{"formula": "Na2LiAg3C6", "sg": "R32", "xc": "r2SCAN meta-GGA", "volume [Å³/atom]": 20}
{"formula": "ordered Si0.5Ge0.125Sn0.375", "sg": "Cm, no. 8", "xc": "SevenNet-l3i5 (machine-learned potential)", "elastic Debye temperature [K]": 275.1}
{"formula": "MgGeSb2O8", "sg": "C2/m, no. 12", "xc": "HSE06 hybrid DFT", "theoretical smallest direct gap [eV]": 2.528}
{"formula": "SnPbGe3Si3", "sg": "Pm, no. 6", "xc": "HSE06 hybrid DFT", "volume [Å³/atom]": 25}
{"formula": "NaGaSnS4", "sg": "I-4", "xc": "RS-DDH", "theoretical band gap [eV]": 4.0}
{"formula": "Ti2MoSi6", "sg": "C222, no. 21", "xc": "r2SCAN meta-GGA", "theoretical band gap [eV]": 0.0}
{"formula": "Cs2AuBr", "sg": "Fm-3m, no. 225", "xc": "DFT (PBEsol)", "volume [Å³/atom]": 38}
{"formula": "ScCoIr2B2", "sg": "Cccm, no. 66", "case": "under biaxial strain of +2% in the (010) plane, other dimensions fixed", "xc": "PET-OMat-S (machine-learned potential)", "energy relative to the unstrained cell [meV/atom]": 15.79, "mean in-plane stress, positive in tension [GPa]": 9.932}